{"compound": "aqueous Si-Ge scission with OH⁻ as the etching species (SiH3-GeH3 cluster for SiGe)", "system": "3 further explicit waters, etchant at 1 mol/L, associative path", "method": "B3LYP-D4/C-PCM", "remark": "this method missed its lab check; ωB97M-V's barriers for Ge and SiGe are far above those from measured etch rates", "Gibbs free energy rise ΔG (25 °C, between the two barrier-defining points of ωB97M-V) [kJ mol⁻¹]": 62.4}
{"compound": "carborundum", "space_group": "P63mc, no. 186", "system": "one Ga atom replacing one Si atom at the (0001)-plane stacking fault SF(4,1), 4H polytype, Zhdanov numbers counted towards the Si face, charge -1, relative to its hexagonal site in the bulk on the polar fault's lower-energy side", "method": "r2SCAN (VASP)", "remark": "not checked against measurements; uncertain by about 0.005 eV from the potential step across the fault", "segregation energy in a cubic-stacked layer 0.3 Å from the fault centre towards the cation face [eV]": 0.018, "segregation energy E_seg (negative if favorable) in locally cubic stacking, 2.2 Å from the fault center on the anion-face side [eV]": 0.085, "E_seg (hexagonal stacking, 2.8 Å from the fault midplane toward the cation face) [eV]": -0.063, "segregation energy E_seg (negative if favorable) in locally cubic stacking, 4.7 Å from the fault center on the anion-face side [eV]": 0.131, "segregation energy E_seg (negative if favorable) in locally cubic stacking, 9.8 Å from the fault center on the anion-face side [eV]": 0.125}